Computed values

crystal	system	method	remark	result
SiH2Cl2 adsorbed on the mixed cobalt/silicon-terminated (100) face of CoSi already covered with 8.5 chlorine atoms per square nanometer	A = 1.17 nm²	rev-vdW-DF2	the surface itself rearranges; it may split as it lands	longest Cl-Si bond length in the adsorbate 2.06 Å; Si–H bond length in the adsorbate 1.48 Å
SiHCl3/IrSi(011), Si-terminated, axes b < a < c	-	rev-vdW-DF2	-	longest Cl-Si bond length in the adsorbate 2.05 Å; Si–H bond length in the adsorbate 1.51 Å
SiH2Cl2 adsorbed on Si-terminated MnP-type RhSi(011) (axes b < a < c)	-	rev-vdW-DF2	some starts fell apart, so it may be short-lived	longest Cl-Si bond length in the adsorbate 2.06 Å; longest Si-H bond length in the adsorbate 1.51 Å
SiHCl3(ads) on (Ni,Si)-terminated NiSi(111) (Si precoverage = 2.6 atoms/nm²)	A = 1.16 nm²	rev-vdW-DF2	-	longest Cl-Si bond length in the adsorbate 2.05 Å; Si–H bond length in the adsorbate 1.48 Å
surface-bound SiCl4 on silicon-terminated tetragonal MoSi2(112)	-	rev-vdW-DF2	-	longest Cl-Si bond length in the adsorbate 2.04 Å